Simulation summary

crystal, space group, method, Rashba parameter at the conduction band minimum (r2SCAN) [eV Å], fraction of the CBM spin texture along a single axis (r2SCAN) [%], overall single-axis fraction of the CBM spin texture (r2SCAN) [%], valley splitting Δv of the valence band edge at the r²SCAN level [meV]
BiTeI, #156, r2SCAN with spin-orbit coupling, 3.15, 50, 50, 0.000